reaction Rh(CH2CHCH2)(CO)2* → Rh(CO)2* + CH2CHCH2* on Si-terminated MnP-type RhSi(011) (axes b < a < c) precovered with 7.6 CH3 per nm², periodic surface cell of 1.58 square nanometres
functional: harmonic transition-state theory on RPBE//rev-vdW-DF2
remark: the saddle has no imaginary mode on a rigid slab; the layer rearranges into a higher form than its reference, and a lower one may exist; the search may have missed a lower arrangement of the layer; may be too fast, as any rise to the separated fragments isn't counted
log10 of the unblocked reaction probability per gas-surface encounter at 300 °C (no blocking by the layer): -31.4